Computed values

At the vdW-DF3-opt2 level, YAsTe (space group #129) shows an electronic DOS in a window of about ±0.4 eV centered on the Fermi energy of 0.336 states/eV per atom.
At the DFT (PBEsol) level, MnIr8 (space group #139) shows an electronic DOS in a window of about ±0.4 eV centered on the Fermi energy of 0.872 states/eV per atom, a spin polarization near the Fermi level of 5.32 % and a maximum local spin moment of 2.046 μ_B.